{"formula": "CsCo2As2", "sg": "I4/mmm", "xc": "r²SCAN", "real part of the dielectric function at 633 nm": -1.2, "imaginary part of the dielectric constant at a wavelength of 633 nm": 15}
{"formula": "Zr4AgAuC2", "sg": "Amm2", "xc": "r²SCAN", "real part of the dielectric function at 633 nm": 1.7, "imaginary part of the dielectric constant at a wavelength of 633 nm": 19}
{"formula": "Zr3RuGa3", "sg": "C2/m", "xc": "r²SCAN", "real part of the dielectric function at 633 nm": 0.69, "imaginary part of the dielectric constant at a wavelength of 633 nm": 18}
{"formula": "FeCo5Ga4", "sg": "P4/mmm", "xc": "r²SCAN", "real part of the dielectric function at 633 nm": 4.9, "imaginary part of the dielectric constant at a wavelength of 633 nm": 21}
{"formula": "CmPt2", "sg": "Fd-3m", "xc": "r²SCAN", "real part of the dielectric function at 633 nm": 4.4, "imaginary part of the dielectric constant at a wavelength of 633 nm": 29}
{"formula": "Ca7In3N2", "sg": "Cmmm", "xc": "r²SCAN", "real part of the dielectric function at 633 nm": 5.8, "imaginary part of the dielectric constant at a wavelength of 633 nm": 9.8}
{"formula": "Fe2Pt3Cu2", "sg": "Cmmm", "xc": "r²SCAN", "real part of the dielectric function at 633 nm": -5.6, "imaginary part of the dielectric constant at a wavelength of 633 nm": 24}
{"formula": "Li4Sr3Sb4", "sg": "Immm", "xc": "r²SCAN+rVV10", "real part of the dielectric function at 633 nm": 11, "imaginary part of the dielectric constant at a wavelength of 633 nm": 3.2}
{"formula": "Sr2InSn3", "sg": "Cm", "xc": "r²SCAN", "real part of the dielectric function at 633 nm": -0.56, "imaginary part of the dielectric constant at a wavelength of 633 nm": 21}
{"formula": "SrRh2Ga", "sg": "R-3m", "xc": "r²SCAN", "real part of the dielectric function at 633 nm": -8.6, "imaginary part of the dielectric constant at a wavelength of 633 nm": 20}
{"formula": "Mg3Ag2Au2", "sg": "C2/m", "xc": "r²SCAN", "real part of the dielectric function at 633 nm": -14, "imaginary part of the dielectric constant at a wavelength of 633 nm": 12}
{"formula": "La4YS5", "sg": "I4/m", "xc": "r²SCAN", "real part of the dielectric function at 633 nm": -3.5, "imaginary part of the dielectric constant at a wavelength of 633 nm": 2.1}
{"formula": "Y2Rh2Cu", "sg": "Immm", "xc": "r²SCAN", "real part of the dielectric function at 633 nm": 2.1, "imaginary part of the dielectric constant at a wavelength of 633 nm": 16}
{"formula": "V4NiAuC2", "sg": "P-6m2", "xc": "r²SCAN", "real part of the dielectric function at 633 nm": 1.4, "imaginary part of the dielectric constant at a wavelength of 633 nm": 33}
{"formula": "YAu4Al8Si", "sg": "I4/mmm", "xc": "r²SCAN", "real part of the dielectric function at 633 nm": 0.54, "imaginary part of the dielectric constant at a wavelength of 633 nm": 14}
{"formula": "Hf2Pt4Zn3", "sg": "C2/m", "xc": "r²SCAN", "real part of the dielectric function at 633 nm": 2.4, "imaginary part of the dielectric constant at a wavelength of 633 nm": 26}
{"formula": "BaSr3Ag", "sg": "Pm-3m", "xc": "r²SCAN", "real part of the dielectric function at 633 nm": -4.5, "imaginary part of the dielectric constant at a wavelength of 633 nm": 7.6}
{"formula": "VFe2Pt", "sg": "P4/mmm", "xc": "r²SCAN", "real part of the dielectric function at 633 nm": 8.1, "imaginary part of the dielectric constant at a wavelength of 633 nm": 44}
{"formula": "TiPd5Au6", "sg": "Cmmm", "xc": "r²SCAN", "real part of the dielectric function at 633 nm": -8.7, "imaginary part of the dielectric constant at a wavelength of 633 nm": 24}
{"formula": "TaRu6In5", "sg": "Cmmm", "xc": "r²SCAN", "real part of the dielectric function at 633 nm": 10, "imaginary part of the dielectric constant at a wavelength of 633 nm": 17}
{"formula": "WRhPt6", "sg": "I4/mmm", "xc": "r²SCAN", "real part of the dielectric function at 633 nm": -16, "imaginary part of the dielectric constant at a wavelength of 633 nm": 34}
{"formula": "Fe2Rh", "sg": "I4/mmm", "xc": "r²SCAN", "real part of the dielectric function at 633 nm": 0.34, "imaginary part of the dielectric constant at a wavelength of 633 nm": 24}
{"formula": "La2IrPt3Ga4", "sg": "P-4m2", "xc": "r²SCAN", "real part of the dielectric function at 633 nm": -1.9, "imaginary part of the dielectric constant at a wavelength of 633 nm": 16}
{"formula": "Ba3Pd2Bi3", "sg": "Cmcm", "xc": "r²SCAN+rVV10", "real part of the dielectric function at 633 nm": 5.1, "imaginary part of the dielectric constant at a wavelength of 633 nm": 9.2}